| Compound | Case | Theory | Net spin on all the In atoms [electrons] | Net spin on all the O atoms [electrons] | Net spin on all the Os atoms [electrons] |
|---|---|---|---|---|---|
| c-In2O3 | Os incorporated on the In sublattice, spin-1 defect with charge +3, at the indium site surrounded by 6 oxygen atoms at an average of 2.19 Å, symmetry close to C2 | PBEsol on HSE06 geometries | 0.08 | 0.79 | 1.13 |